| formula | symmetry | system | method | remark | formation energy [eV per atom] |
|---|---|---|---|---|---|
| trigonal GeSiO4 | #143 | P3 chemical order, 50% hetero-pairs | LAK | doubtful: it includes the strain energy of another functional's geometry | -2.42 |